Calculated properties

When Al₃InN₄ (aluminum indium nitride) (P4̄3m) is calculated with GGA-PBEsol, the K0 is 182 GPa.
We ran DFT-LDA on a freestanding sheet of Hf₂ZrS₂Se₄ (Cm) (2-layer stack) and found that its computed electronic band gap is 0.58 eV.
We ran GGA-PBEsol on alpha-cobalt metal (P6₃/mmc) and found that its total magnetic moment per atom is 1.58 μ_B/atom. As measured, it has a saturation moment per atom of 1.7 μB (bulk).
We ran PET-MAD-S 1.6 (machine-learned potential) on Y₃SeS₂ (Immm) and found that its polycrystalline shear wave velocity is 2.698 km/s and its Debye temperature ΘD from the average sound velocity is 320.4 K.
When GeSi5N8 (Pm) is calculated with GGA-PBEsol, the lattice parameter a is 7.678 Å, the b is 2.939 Å and the c-axis lattice parameter is 7.701 Å.
When Pt₂GaSb (platinum gallium antimonide) (Pmn2₁) is calculated with PET-OMat-S (machine-learned potential), the K0 is 126 GPa.
When a (100)-oriented surface of KNi₂Se₂ (potassium nickel selenide) (I4/mmm) (film 7.7 angstroms in thickness) is calculated with DFT-LDA, the WF is 4.11 eV.
When a cadmium-on-yttrium substitution in yttrium vanadate (YVO₄) (I4₁/amd) (dopant: Cd, 25%) is calculated with BLYP+U (remark: doubtful), the total spin moment per cell is 0.000 μB and the max. atomic spin moment ms is 0.001 μB.
When TiSnSiO₆ (P1) is calculated with r2SCAN meta-GGA (remark: doubtful: the cell and its end members may not have kept one structure), the ΔH_mix relative to TiSi₂O₆ (C2) and TiSn₂O₆ (C2) is 78.28 meV per atom.
We ran r²SCAN+D3(BJ) on a freestanding sheet of CdPb₃O₄ (cadmium lead oxide) (P4mm) (2-layer stack) (remark: doubtful) and found that its VBM depth below vacuum is 4.34 eV.
We ran PBE+D3 on a neutral indium-site vacancy (site 2 of 4) in In₄Se₃S (P3m1) (32-atom supercell) (remark: doubtful: the moment doesn't fit the electron count, so bands are partly filled on this k-mesh) and found that its total spin moment per cell is 0.536 μB and its max. atomic spin moment ms is 0.051 μB.
We ran SevenNet-0 (machine-learned potential) on a neutral Sc vacancy in Sc2AlN3 (I4/mmm) (30-atom cell, from the pure elements) and found that its formation energy E_f is 7.69 eV.